{"formula": "a-HfO2-coated a-In3GaZn2O8", "case": "In atom (bonded to 1 H at 1.83 Å and 4 O at 2.02 to 2.19 Å; bonded to the added H; 1.3 Å into the amorphous In3GaZn2O8 from the interface) at an O vacancy with added 2 H (charge +2; 1.3 Å into the amorphous In3GaZn2O8 from the interface) in a stack", "xc": "PBEsol ΔSCF on HSE06 geometries", "remark": "atoms' shifts narrowly missed their lab check; one small model of the interface", "In 3d CLS vs. the same atom with the defect absent [eV]": 0.39, "ΔE_B^initial(In 3d) vs. the same atom without the defect [eV]": 0.54, "screening part of the defect-induced In 3d core-level shift (same atom, with vs. without the defect) [eV]": -0.15}
{"formula": "amorphous In-Zn oxide (In:Zn = 5:1)", "case": "In atom (neighbours O at 2.08, 2.13, 2.15, 2.18 and 2.21 Å; H at 1.89 Å; nearest metal Zn at 3.13 Å; 1.89 Å from the defect) at an O vacancy with one H 4.1 Å away (charge +1; as H on metal; the missing O was bonded to 4 In; the metals nearest to the vacant site are In at 2.2 Å, In at 2.3 Å, In at 2.5 Å, In at 2.7 Å and Zn at 2.9 Å)", "xc": "r²SCAN ΔSCF", "remark": "not checked against measurements; a learned potential made the glass; without the cell's charged background, about 0.2 eV higher per unit of positive charge", "core-electron binding energy shift ΔCEBE of In 3d from the In mean in the defect-free film [eV]": -0.24}
{"formula": "amorphous In-Ga-Zn-O (In:Ga:Zn = 2:1:3)", "case": "In atom (neighbours O at 2.08, 2.13, 2.16, 2.18, 2.29 and 2.33 Å; nearest metal In at 3.14 Å), defect-free, quenched sample 5", "xc": "r²SCAN ΔSCF", "remark": "not checked against measurements; a learned potential made the glass", "core-electron binding energy shift ΔCEBE of In 3d from the In mean in the defect-free film [eV]": -0.27}
{"formula": "amorphous SiO2 on an amorphous InGaZnO4 substrate (structural model 2)", "case": "In atom (bonded to 1 H at 1.91 Å and 5 O at 2.08 to 2.37 Å; bonded to the added H; 2.6 Å into the amorphous InGaZnO4 from the interface) at an O vacancy with added H (charge +1; 1.0 Å into the amorphous InGaZnO4 from the interface) in a stack", "xc": "HSE06 ΔSCF", "remark": "atoms' shifts narrowly missed their lab check; one small model of the interface; includes a wider rearrangement of the stack", "In 3d CLS vs. the same atom with the defect absent [eV]": 0.43}
{"formula": "amorphous In-Ga mixed oxide with a molar In-to-Ga ratio of 3:1", "case": "In atom (with a share of the trapped electrons; neighbours O at 2.10, 2.13, 2.17 and 2.20 Å; nearest metal Ga at 3.12 Å; 1.85 Å from the defect) at an O vacancy (charge 0; the missing O was bonded to 4 In; nearest metals In at 1.8 Å, In at 2.0 Å, In at 2.4 Å, In at 2.6 Å and In at 3.3 Å)", "xc": "HSE06 ΔSCF on r²SCAN geometries", "remark": "not checked against measurements; a learned potential made the glass; it may ionize in a larger cell", "core-electron binding energy shift ΔCEBE of In 3d from the In mean in the defect-free film [eV]": -0.70}
{"formula": "amorphous In-Ga-Zn oxide (In:Ga:Zn = 3:1:1)", "case": "In atom (neighbours O at 2.12, 2.17, 2.17, 2.20 and 2.36 Å; H at 1.93 Å; nearest metal In at 3.16 Å; 1.93 Å from the defect) at an O vacancy holding two H (charge +2; as one H on metal and a hydroxyl; the missing O was bonded to 3 In and 1 Zn; nearest metals In at 2.1 Å, In at 2.2 Å, Zn at 2.7 Å, In at 2.7 Å and Zn at 2.9 Å)", "xc": "r²SCAN ΔSCF", "remark": "not checked against measurements; a learned potential made the glass; without the cell's charged background, about 0.2 eV higher per unit of positive charge", "core-electron binding energy shift ΔCEBE of In 3d from the In mean in the defect-free film [eV]": 0.05}
{"formula": "amorphous In-Ga-Zn oxide (In:Ga:Zn = 4:1:1)", "case": "In atom (with a share of the trapped electrons; neighbours O at 2.13, 2.23, 2.25 and 2.53 Å; nearest metal In at 2.96 Å; 1.79 Å from the defect) at an O vacancy (charge 0; the missing O was bonded to 4 In; nearest metals In at 1.8 Å, In at 2.1 Å, In at 2.2 Å, In at 2.8 Å and In at 3.5 Å)", "xc": "r²SCAN ΔSCF", "remark": "not checked against measurements; a learned potential made the glass; includes a lasting rearrangement of the glass", "core-electron binding energy shift ΔCEBE of In 3d from the In mean in the defect-free film [eV]": -0.25}
{"formula": "amorphous In-Ga oxide (In:Ga = 1:2)", "case": "In atom (with a share of the trapped electrons; neighbours O at 2.17 and 2.18 Å; nearest metal In at 3.08 Å; 2.49 Å from the defect) at an O vacancy holding one H (charge -1; as H on metal; the missing O was bonded to 2 In and 1 Ga; nearest metals Ga at 1.6 Å, In at 2.4 Å, In at 2.5 Å, Ga at 3.2 Å and Ga at 3.4 Å)", "xc": "r²SCAN ΔSCF", "remark": "not checked against measurements; a learned potential made the glass; metals trap two of the electrons, and in HSE06 such forms are almost never as stable as charge +1; includes a lasting rearrangement of the glass; without the cell's charged background, about 0.2 eV higher per unit of positive charge", "core-electron binding energy shift ΔCEBE of In 3d from the In mean in the defect-free film [eV]": -0.33}
{"formula": "amorphous In-Ga-Zn-O (In:Ga:Zn = 10:1:1)", "case": "metal atom (of those within 4 Å) whose 1s level changes most at interstitial H (charge +1)", "xc": "r²SCAN ΔSCF", "remark": "not checked against measurements; a learned potential made the glass; without the cell's charged background, about 0.2 eV higher per unit of positive charge; some sites aren't minima in HSE06; some sites include a lasting rearrangement of the glass", "site-averaged In 3d CLS (22 In sites, site BE minus mean In BE in the defect-free film) [eV]": 0.10, "In 3d CLS (min. of 22 In sites, site BE minus average In BE in the defect-free film) [eV]": -0.34, "In 3d core-level shift (CLS) from the mean In 3d BE of the defect-free film, maximum across the 22 sites that are In [eV]": 0.57, "avg. ΔBE(In 3d) (8 sites bonded to 5 O, vs. mean In BE of the defect-free film) [eV]": 0.19, "avg. ΔBE(In 3d) (13 sites bonded to 6 O, vs. mean In BE of the defect-free film) [eV]": 0.03}
{"formula": "amorphous In-Ga mixed oxide with a molar In-to-Ga ratio of 1:5", "case": "In atom (neighbours O at 2.08, 2.10, 2.18 and 2.20 Å; H at 1.76 Å; nearest metal Ga at 2.98 Å; 1.76 Å from the defect) at interstitial H (charge -1; as H on metal; nearest metals In at 1.8 Å, Ga at 2.5 Å, Ga at 2.7 Å, Ga at 2.9 Å and Ga at 3.0 Å)", "xc": "HSE06 ΔSCF on r²SCAN geometries", "remark": "not checked against measurements; a learned potential made the glass; usually not the lowest form at this charge; without the cell's charged background, about 0.2 eV higher per unit of positive charge", "core-electron binding energy shift ΔCEBE of In 3d from the In mean in the defect-free film [eV]": -0.62}
{"formula": "amorphous In-Ga-Zn oxide (In:Ga:Zn = 3:2:1)", "case": "In atom (neighbours O at 2.12, 2.14, 2.15 and 2.19 Å; H at 1.76 Å; nearest metal Ga at 3.15 Å; 1.76 Å from the defect) at interstitial H (charge -1; as H on metal; nearest metals In at 1.8 Å, Zn at 2.1 Å, Ga at 2.7 Å, Zn at 3.1 Å and Ga at 3.5 Å)", "xc": "LAK ΔSCF on r²SCAN geometries", "remark": "not checked against measurements; a learned potential made the glass; usually not the lowest form at this charge; without the cell's charged background, about 0.2 eV higher per unit of positive charge", "core-electron binding energy shift ΔCEBE of In 3d from the In mean in the defect-free film [eV]": -0.33}
{"formula": "low-density non-crystalline InGaZnO4 (mass density 4.75 g/cm³)", "case": "In atom (with a share of the trapped electrons; neighbours O at 2.16, 2.23, 2.25, 2.41 and 2.43 Å; nearest metal Zn at 2.91 Å; 1.75 Å from the defect) at an O vacancy holding one H (charge -1; as H on metal; the missing O was bonded to 3 In; nearest metals In at 1.7 Å, In at 1.7 Å, In at 2.2 Å, Zn at 3.1 Å and Zn at 3.3 Å)", "xc": "LAK ΔSCF on r²SCAN geometries", "remark": "not checked against measurements; a learned potential made the glass; it may ionize in a larger cell; metals trap two of the electrons, and in HSE06 such forms are almost never as stable as charge +1; without the cell's charged background, about 0.2 eV higher per unit of positive charge", "core-electron binding energy shift ΔCEBE of In 3d from the In mean in the defect-free film [eV]": -0.48}